Computed values

With ωB97M-V/SMD//B3LYP-D4, we obtain for the aqueous cleavage of the Ge-O bond of GeH2(GeH3)-OH (a cluster model of germanium) by HF2⁻ (3 further explicit waters, etchant at 1 mol/L, associative path) (remark: this method missed its lab check; no saddle was found, so a constrained structure stands in for it) a free energy of TS1 (Ge–F formation with H transfer) relative to the isolated reactants at 25 °C of 54.8 kJ/mol and a Gibbs energy of the Ge–O cleavage transition state (TS2) at 25 °C measured from the reactants at infinite separation of 27.3 kJ/mol.

With r2SCAN, we obtain for a Zn_Ge center in diamond-cubic germanium (Fd-3m, No. 227) an unpaired electron count at charge -1 of 1, an unpaired electron count at charge -2 of 0.0 and a Zn local moment for q = -1 (PAW sphere) of 0.04 Bohr magnetons.

Calculations on the gas-phase dissociation Ti(SiCl3)Cl3⁻ → TiCl3⁻ + SiCl3 with ωB97M-V//ωB97X-D3(BJ) (remark: not checked against measurements) yield an energy change on dissociation at 0 K of 2.90 eV.

Calculations on the dissociation of gaseous Ge(OAc)2 into Ge(OAc) and OAc with r2SCAN-D4//ωB97X-D3(BJ) (remark: not checked against measurements) yield a BDE(0 K) of 3.85 eV.

With r2SCAN, we obtain for the γ-line for a rigid shift of 1/2[1-10] on the (111) plane of Au (gold) (Fm-3m, No. 225) (remark: not checked against measurements) an unstable stacking energy, atoms relaxed only perpendicular to the fault plane of 223 mJ/m², a fractional slip displacement at the energy maximum, relaxed only along the plane normal of 0.5 and a τ_max (relaxed only along the normal) of 2.55 GPa.

With r2SCAN+rVV10, we obtain for aniline adsorbed on amorphous Al2O3 with 7.2 F per nm² (coverage 0.90 per nm², intact) (remark: not checked against measurements; one small patch, and a learned potential made the glass; the surface is metastable, as it has a lower form; a bond of the surface opens) an adsorption energy (negative if bound) of -2.00 eV.

Calculations on the gas-phase reaction V(iBu)4 → V(iBu)3 + iBu with a collision-limit estimate on r2SCAN-D4//PBE0-D3(BJ) (remark: not checked against measurements) yield a log10 of an upper bound on the high-pressure rate constant in s⁻¹ at 200 °C of 0.2, a log10 of an upper bound on the high-pressure rate constant in s⁻¹ at 300 °C of 3.7 and a log10 of an upper bound on the high-pressure rate constant in s⁻¹ at 400 °C of 6.2.

Calculations on an O atom (in C2H5O2; bonded to C, and to Si of the surface) of reacted acetic acid (turned into C2H5O2 (with H from the slab, on Si)) on H-terminated Si0.5Ge0.5(100)-(2×1) (one H per dimer atom) (coverage 0.82 per nm²) with r2SCAN on r2SCAN+rVV10 geometries (remark: one random arrangement of the alloy; other products may be lower) yield a net Bader charge of the oxygen atom in the ground state of -1.40 e, a final-state Bader charge of O, including the core-hole charge of -0.81 e and a Bader electrons gained by the adsorbate upon core-hole creation (overestimates the charge transfer) of 0.21.

Calculations on a Cl atom (in ClMoO2; bonded to Mo, and to Hf of the surface) of reacted MoO2Cl2 (split into ClMoO2 (on Hf and O) and Cl (on Hf)) on clean monoclinic HfO2(001) slab (coverage 0.95 per nm²) with r2SCAN on r2SCAN+rVV10 geometries (remark: the surface is metastable, as it has a lower form; other products may be lower) yield a net Bader charge of the chlorine atom in the ground state of -0.62 e, a final-state Bader charge of Cl, including the core-hole charge of 0.05 e and a Bader electrons gained by the adsorbate upon core-hole creation (overestimates the charge transfer) of 0.27.

Calculations on the isolated neutral Rh–Hg diatomic system (lowest electronic state found, relative to the separate atoms) with scalar-relativistic Hartree-Fock (remark: not checked against measurements) yield an E_int at R = 0.4 Å of 8084.8 eV, an E_int at R = 0.45 Å of 5627.3 eV, an E_int at R = 0.5 Å of 4032.4 eV, an E_int at R = 0.6 Å of 2224.1 eV, an E_int at R = 0.7 Å of 1285.9 eV and an E_int at R = 0.8 Å of 755.7 eV.

Calculations on MoSi2 (molybdenum disilicide) (I4/mmm, No. 139) (C11b structure, under a constant hydrostatic pressure of 8 GPa, in shear on (110) along [1-11], other stresses relaxed, stress and strain counted from the hydrostatic state) with PBEsol yield a shear force per unit deformed area at 1.4% shear strain of 2.83 GPa, a shear force per unit deformed area at 3.5% shear strain of 7.04 GPa, a shear force per unit deformed area at 7% shear strain of 13.7 GPa, a shear force per unit deformed area at 10.5% shear strain of 19.7 GPa, a shear force per unit deformed area at 14% shear strain of 24.7 GPa and a shear force per unit deformed area at 17.5% shear strain of 28.6 GPa.

Calculations on gaseous SiH2Cl2 (10 Pa in 100 Pa of N2) with unimolecular rate theory on CCSD(T)//PBE0-D3(BJ) (remark: the same calculation in ωB97M-V missed its lab check on main-group rates) yield a log10 of the total first-order rate constant for one-step unimolecular decomposition, in s⁻¹, at 100 °C of -28.1, a log10 of the total first-order rate constant for one-step unimolecular decomposition, in s⁻¹, at 200 °C of -19.3, a log10 of the total first-order rate constant for one-step unimolecular decomposition, in s⁻¹, at 300 °C of -13.6, a log10 of the total first-order rate constant for one-step unimolecular decomposition, in s⁻¹, at 400 °C of -9.7 and a temperature for a total one-step unimolecular decomposition rate of 0.01 s⁻¹ of 770 °C.

With HISS, we obtain for H_i defect in amorphous In-Zn oxide, cation ratio In:Zn = 1:3 (153-atom sample no. 4) (remark: a learned potential made the glass; not checked against measurements) a charge transition level ε(+1/-1) below the CBM using the lowest-energy site of each charge state (-1 state restricted to the hydride) of -0.64 eV and a +1/-1 transition level depth below the conduction band edge, from the global-minimum site of each charge state of -0.64 eV.

With r2SCAN, we obtain for an O atom (bonded to 2 In and 1 Zn; 3.81 Å from the defect) at an O vacancy holding two H (charge 0; as two H on metals; the missing O was bonded to 2 In and 2 Zn; nearest metals In at 2.1 Å, Zn at 2.2 Å, Zn at 2.3 Å, In at 2.3 Å and Zn at 3.3 Å) in a-InZnO (In:Zn = 2:1) (remark: such values missed their lab check; a learned potential made the glass) a ¹⁷O C_Q of 4.34 MHz and a η (EFG) of 0.34.

Calculations on an H atom (of a hydroxyl; nearest O at 1.003 and 1.73 Å; its O has Zn at 2.03 Å (which has 4 O), Zn at 2.05 Å (4 O), Zn at 2.10 Å (4 O)) at interstitial H (charge -1; as a hydroxyl; nearest metals Zn at 2.5 Å, Zn at 2.5 Å, Zn at 2.5 Å, Zn at 2.6 Å and Zn at 3.1 Å) in amorphous 1:1:4 indium-gallium-zinc oxide with LAK on r2SCAN geometries (remark: such values missed their lab check, which had only other elements; a learned potential made the glass; metals trap two of the electrons, and in HSE06 such forms are almost never as stable as charge +1) yield an electric quadrupole coupling constant C_Q of the ²H nucleus of 0.185 MHz and a η (EFG) of 0.03.

With r2SCAN, we obtain for an O atom (bonded to 4 In; 4.00 Å from the defect) at an O vacancy (charge 0; the missing O was bonded to 1 In and 2 Ga; nearest metals Ga at 1.5 Å, In at 1.9 Å, Ga at 2.4 Å, Ga at 2.7 Å and Ga at 3.5 Å) in a-InGaO (In:Ga = 3:1) (remark: such values missed their lab check; a learned potential made the glass; the sign means little, as η is near 1) a ¹⁷O C_Q of -1.52 MHz and a η (EFG) of 0.93.

Calculations on a regular Si-O bond near the interface of HfO2/SiO2 on Si(001) (1.7 Å into the amorphous SiO2 from interface 1, the upper (001) face of Si against SiO2, total charge 0, reaction: among the atoms of Si-O + H2O, a step that breaks Hf-O and O-H and forms O-H and Si-O) with r2SCAN (remark: one path at one site in one model; a more direct path may be much lower; not checked against measurements) yield a transition-state energy relative to the isolated neutral site and gas-phase H2O of 1.37 eV.

With r2SCAN+rVV10, we obtain for an S vacancy near the interface of amorphous HfO2 on monolayer WS2 (1.5 Å into the monolayer WS2 from interface 1, total charge +1, reaction: H in the S vacancy → the vacancy + H on a nearby anion) (remark: one path at one site in one model; not checked against measurements) a forward activation energy of 1.71 eV, a reverse barrier of 2.72 eV and an energy of reaction (final minus initial state) of -1.01 eV.

Calculations on the reaction Ni(iPr-dad)2(g) + 4 SiH3Cl(g) → NiSi2(s) + iPr-dad(g) + CH3CHCH2(g) + CH2CCH2(g) + 2 SiCl2(g) + 2 HCN(g) + 8 H2(g) (iPr-dad: 1,4-diisopropyl-1,4-diazabutadiene) with r2SCAN+rVV10//rev-vdW-DF2 (remark: this method missed its lab check, putting depositions too far uphill) yield an electronic energy of reaction of 8.96 eV, a free energy change of the reaction at 200 °C, 1 bar of each gas of 0.97 eV, a free energy change of the reaction at 300 °C, 1 bar of each gas of -0.46 eV and a free energy change of the reaction at 400 °C, 1 bar of each gas of -1.91 eV.

Calculations on a Se_As center in cubic indium arsenide (F-43m, No. 216) (charge +1, no free-carrier scattering, 1e20 defects/cm³) with HSE06 (partly with r2SCAN force constants) + T-matrix and Boltzmann transport (remark: the same calculation in r2SCAN missed its lab check on dopants that give free carriers; the defect's scattering is probably a little low) yield a phonon thermal conductivity k_ph at 300 K for a Casimir length of 20 nm of 3.27 W/m·K, a phonon thermal conductivity k_ph at 300 K for a Casimir length of 100 nm of 7.35 W/m·K and a phonon thermal conductivity k_ph at 300 K for a Casimir length of 1000 nm of 15.4 W/m·K.

Calculations on an In atom (bonded to 5 O and 1 H; to 6 O without the defect; 2.21 Å from the defect) at an O vacancy holding one H (charge -1; as H on metal; the missing O was bonded to 4 In; nearest metals In at 2.2 Å, In at 2.2 Å, In at 2.2 Å, In at 2.3 Å and In at 3.6 Å) in amorphous 10:1:1 indium-gallium-zinc oxide with LAK on r2SCAN geometries (remark: such values missed their lab check, which had only other elements; a learned potential made the glass; it may ionize in a larger cell; metals trap two of the electrons, and in HSE06 such forms are almost never as stable as charge +1; the sign means little, as η is near 1) yield a quadrupole coupling constant C_Q of ¹¹⁵In of -226 MHz.

Calculations on solid Al(C9H15N2)(Me)2 (C9H15N2 has SMILES CC(C)(C)NCc1ccc[n-]1) (molecular crystal, space group P21/c, 4 formula units per primitive cell) with rev-vdW-DF2 yield a ρ_calc of 1.095 g cm⁻³ and a lattice parameter along the unique axis of 12.691 Å.

Calculations on a Zn_i center in diamond (carbon) (neutral) with HSE06 (partly with r2SCAN force constants) + T-matrix (remark: not checked against measurements; from a small supercell, whose images affect the defect strongly) yield a resonance frequency for phonon scattering of 7.1 THz.

With rev-vdW-DF2//r2SCAN+rVV10, we obtain for MoO2Cl2 adsorbed on a full inhibitor layer of C6H6 (bound by C6H6 → C6H5* + ½ H2; 2.6 per nm²) on clean Mo(110) surface (1.54 nm² cell) (remark: not checked against measurements; it binds more strongly between the inhibitors) a ΔE_ads for the molecularly adsorbed state (negative = stable) of -1.34 eV.